Simulation summary

TaGeAs in P4/nmm was studied in PBEsol, where its atomic volume equals 16.6 Å^3/atom.